* clean rutile SnO2(110) surface, ligand transfer O* + NbF5 → O-NbF4* + F*, which hands F to a top Sn atom (originally bonded to 5 O), simulation cell with a 1.29 nm² cross-section parallel to the surface: r2SCAN+rVV10 (remark: sensitive to the slab's thickness; the ligand ends on another atom) difference in zero-point vibrational energy between the product and the separated reactants 0.07 eV
* AlN(10-10), with one OH on each top Al and one H on each top N, etch step *Al + *NH + HF(g) + H2O(g) → *Al-F + *NH-H + H2O(g) (HF splitting its H-F bond over Al and NH, with H2O as the proton's relay), 0.93 nm² cell: r2SCAN+rVV10 (remark: other bonds change too; the surface is metastable, as it has a lower form) zero-point vibrational energy (ZPVE) correction to the reaction energy, with reactants and products at infinite separation 0.11 eV
* Si(100)(2×1) with two H atoms per dimer (one on each Si), etch step F2(g) → F (on a further Si) + F (on the site's neighbour Si), with none of the surface's bonds parted (the first reaction of F2 near the Si-Si back bond of (*Si)2(*SiH)SiH; doped with P; P in place of a subsurface Si, two bonds from the site), computational cell spanning 1.18 nm² in the surface plane: r2SCAN+rVV10 (remark: a state is metallic, and so sensitive to the k-mesh; for very heavy doping, and the dopant's effect is uncertain by about 0.1 eV) zero-point energy difference, product minus isolated reactants 0.02 eV
* InGaZnO4 (amorphous), reaction In-O + HBr → In-Br + H-O of one molecule with one In-O bond, site: one bond selected for low TS energy, length: 2.19 Å, attacked In neighbours: 6 O, leaving O neighbours: 1 Zn + 3 In, angles to the bond at O: 93°, 98°, 128°: r2SCAN+rVV10 (remark: a learned potential made the glass; other bonds change too; the molecule falls apart with no barrier; the attacked bond doesn't fully break) ΔZPE of reaction (vs. free molecule + bare glass) 0.17 eV
* hydroxylated (0001) slab of hexagonal La2O3 bearing 10.0 OH per square nanometer of surface, reaction OH* + NH3 → NH2* + H2O (surface group's replacement), cell cross-section 1.20 nm² parallel to the surface: r2SCAN+rVV10 (remark: the product isn't quite the equation's) ZPE contribution to the overall reaction energy, with reactants and products both at infinite separation -0.08 eV
* Ge(001)-(2×1), bare except at the reaction site, reaction I* + H* → HI(g) (recombinative desorption) at neighbouring atoms of two dimers in one row (Ge-I and Ge-H), cell cross-section 2.56 nm² parallel to the surface: r2SCAN+rVV10 zero-point vibrational energy (ZPVE) correction to the reaction energy for forming the separated products -0.08 eV
* LaAlO3 (amorphous), reaction La-O + HCl → La-Cl + H-O of one molecule with one La-O bond, site: one bond selected for low TS energy, length: 2.5 Å, attacked La neighbours: 6 O, leaving O neighbours: 1 Al + 3 La, angles to the bond at O: 91°, 111°, 141°: r2SCAN+rVV10 (remark: a learned potential made the glass; other bonds change too; the molecule falls apart with no barrier) ΔZPE of reaction (vs. free molecule + bare glass) 0.16 eV
* MgSiO3 (amorphous), reaction Mg-O + HCl → Mg-Cl + H-O of one molecule with one Mg-O bond, at one typical 2.35 Å bond of the attacked MgO6 unit, leaving-group O attached to 1 Si and 3 Mg, its other bonds at 79°, 113° and 126° to this one: r2SCAN+rVV10 (remark: a learned potential made the glass; other bonds change too; the molecule splits at another bond first) ΔZPE of reaction (vs. free molecule + bare glass) 0.17 eV
* clean tantalum (110) surface, reaction SiCl4 → SiCl3* + Cl* (dissociative adsorption), cell cross-section 1.23 nm² parallel to the surface: r2SCAN+rVV10 (remark: other bonds change too) zero-point vibrational contribution to the energy of reaction, with the separated reactants as the zero of energy and the product as the final state 0.00 eV
* TeO2 (amorphous), reaction Te-O + NH3 → Te-NH2 + H-O of one molecule with one Te-O bond, for cleavage of one 1.95 Å bond selected for a low transition-state energy, where the attacked Te has 4 O neighbors and the departing O has 2 Te neighbors, with an Te–O–Te angle of 134°: r2SCAN+rVV10 (remark: a learned potential made the glass; other bonds change too) ΔZPE of reaction (vs. free molecule + bare glass) 0.09 eV
* bare amorphous Al2O3, etch step SF4(g) → F (on 1 Al) + SF3 (on 1 O) (SF4 breaking its S-F bond), 1.11 nm² cell: r2SCAN+rVV10 (remark: one patch of a glass that a learned potential made) zero-point energy difference, product minus isolated reactants 0.03 eV